{"compound": "BaLu2Te4", "space_group": "Pnma", "method": "r²SCAN+rVV10 with the gap of HSE06, with independent particles", "k_film(193 nm)": 2.05, "film RI at 193 nm": 2.04}
{"compound": "orthorhombic Sc₆FeCu₅", "space_group": "Immm", "method": "r²SCAN, with independent particles", "k_film(193 nm)": 2.19, "film RI at 193 nm": 1.54, "layer thickness d (OD = 3, λ = 193 nm) [nm]": 50}
{"compound": "PaV3O6", "space_group": "R3", "method": "r²SCAN+U with the gap of HSE06, with independent particles", "k_film(193 nm)": 0.71, "film RI at 193 nm": 2.54}
{"compound": "tetragonal Pt₂ZnGa", "space_group": "P4/mmm", "method": "r²SCAN+rVV10, with independent particles", "k_film(193 nm)": 1.95, "film RI at 193 nm": 2.13, "layer thickness d (OD = 3, λ = 193 nm) [nm]": 54}
{"compound": "orthorhombic Ho₃Cu₄Sn₄", "space_group": "Immm", "method": "r²SCAN, with independent particles", "k_film(193 nm)": 2.15, "film RI at 193 nm": 1.32}
{"compound": "orthorhombic Cu₃Au₁₃", "space_group": "Amm2", "method": "r²SCAN, with independent particles", "k_film(193 nm)": 1.32, "film RI at 193 nm": 1.58}
{"compound": "tetragonal V₅ZnGa₄", "space_group": "P4/mmm", "method": "r²SCAN, with independent particles", "k_film(193 nm)": 2.86, "film RI at 193 nm": 1.89}
{"compound": "Y6Ir2O", "space_group": "P21/c", "method": "r²SCAN, with independent particles", "k_film(193 nm)": 1.64, "film RI at 193 nm": 1.42, "layer thickness d (OD = 3, λ = 193 nm) [nm]": 67}